## tetragonal ReWO6 (P4/mmm, #123), neutral W antisite on the Re site, 32 atoms per supercell, pure elements as reference
PET-OMAD-S (machine-learned potential) results
formation energy: -1.7 eV

## cubic Hg3Te2Br2 (I2_13, #199), neutral Br antisite on the Te site, 28 atoms per supercell, pure elements as reference
DFT (LDA) results
remark: doubtful: it includes the strain energy of another functional's geometry
formation energy: 0.3 eV

## CaSbAsO6 (P312), neutral Ca interstitial, 27-atom cell, from the pure elements
RPBE results
remark: doubtful: it includes the strain energy of another functional's geometry
formation energy: 0.4 eV

## trigonal Al3GaN4 (P3m1, #156), neutral Ga self-interstitial, 32-atom supercell at +3% equibiaxial strain parallel to (0001), pure elements as reservoirs
PET-OMat-S (machine-learned potential) results
formation energy: 7.9 eV

## trigonal TaWS3Se (P3m1, #156), neutral Ta self-interstitial, 24 atoms per supercell, pure elements as reference
DFT (PBE) results
remark: doubtful: it includes the strain energy of another functional's geometry
formation energy: -0.3 eV

## InAl2Sb3 (I-4m2), neutral In vacancy, 30-atom cell, from the pure elements
DFT (PBEsol) results
formation energy: 2.3 eV

## GaAlP2 (R3m), neutral P vacancy (next to 1 Al and 3 Ga), 32-atom cell, from the pure elements
DFT (PBEsol) results
formation energy: 3.3 eV

## Ge3Si11 (Cm), neutral Si vacancy (site 9 of 11), 56-atom cell, Ge-rich
DFT (PBEsol) results
formation energy: 3.1 eV

## C16 NiZr2, neutral Zr antisite on the Ni site, Ni-rich case, periodic cell with 24 atoms
DFT (PBE) results
formation energy: 2.7 eV

## rhombohedral NiRuTi2Si2 (R-3m, #166), neutral Ni self-interstitial, 24 atoms per supercell, pure elements as reference
MACE-MPA-0 (machine-learned potential) results
formation energy: -0.7 eV

## triclinic Al2In2P3As (P1, #1), neutral As monovacancy, (001) biaxial strain ε = +0.5% (indexed on the ordered crystal's axes), 32 atoms per cell, elemental reference states
DFT (PBE) results
remark: doubtful: it includes the strain energy of another functional's geometry
formation energy: 3.1 eV

## wurtzite magnesium telluride, neutral Te monovacancy, Te-rich case, periodic cell with 36 atoms
r2SCAN+D4 results
remark: doubtful: it includes the strain energy of another functional's geometry
formation energy: 4.4 eV

## monoclinic Al3Ga2InN6 (Pm, #6), neutral Ga self-interstitial, 24 atoms per supercell, pure elements as reference
MACE-MPA-0+D3(BJ) (machine-learned potential) results
formation energy: 6.8 eV

## Sn5SiGe6 (P31m), neutral Ge vacancy (site 1 of 3), 36-atom cell, from the pure elements
PET-OMat-S (machine-learned potential) results
formation energy: 1.8 eV

## monoclinic BiSb3Se3Te3 (Cm, #8), neutral Te monovacancy (site 3 of 3), 30 atoms per supercell, pure elements as reference
DFT (LDA) results
remark: doubtful: it includes the strain energy of another functional's geometry
formation energy: 1.7 eV

## HgCdSTe (P-4m2), neutral Hg vacancy, 32-atom cell, from the pure elements
BLYP+D3 results
remark: doubtful: it includes the strain energy of another functional's geometry
formation energy: 1.7 eV

## Sc2Ge2Te5 (P-3m1), neutral Sc vacancy, 36-atom cell, from the pure elements
DFT (PBE) results
remark: doubtful: it includes the strain energy of another functional's geometry
formation energy: 4.1 eV

## Ga4As3P (P-43m), neutral As-on-Ga antisite, 32-atom cell, from the pure elements
rSCAN results
remark: doubtful: it includes the strain energy of another functional's geometry
formation energy: 2.6 eV

## GaIn2AsSb2 (P3m1), neutral In interstitial, 24-atom cell, from the pure elements
PET-OMAD-S (machine-learned potential) results
formation energy: 1.2 eV

## trigonal AlGaN2 (P3m1, #156), neutral Al monovacancy (site 2 of 3), 48 atoms per supercell, pure elements as reference
PET-OMat-S (machine-learned potential) results
formation energy: 8.7 eV

## trigonal WNbSe2Te2 (P3m1, #156), neutral Te antisite on the Nb site, 24 atoms per supercell, pure elements as reference
optB88-vdW results
remark: doubtful: it includes the strain energy of another functional's geometry
formation energy: 4.0 eV

## theta-aluminum(III) oxide, neutral Al monovacancy (6-fold site), O-rich case, periodic cell with 30 atoms
DFT (PBEsol) results
formation energy: 5.0 eV

## monoclinic Mo3WS2Se6 (Cm, #8), neutral Mo monovacancy (site 3 of 3), 24 atoms per supercell, pure elements as reference
PBE+D3(BJ) results
formation energy: 5.1 eV

## WMoS4 (P-6m2), neutral Li interstitial, 24-atom cell, from the pure elements
PBE+D3(BJ) results
formation energy: -0.6 eV